Within rVV10, NbSeTe (P63mc) (remark: doubtful: it includes the strain energy of another functional's geometry) is found to have a total energy with respect to the P-6m2 configuration with 35% unlike-atom pairs of -10.68 meV per atom.